Simulation summary

compound, space group, system, method, density of states within about 0.2 eV of the Fermi level [states/eV per atom]
In2AsSb2P5, "I-4m2, tetragonal", fixed In2AsAl2P5 cell, HSE, 0.394
Al2GaLuO6, "P4/mmm, tetragonal", -, r²SCAN, 0.221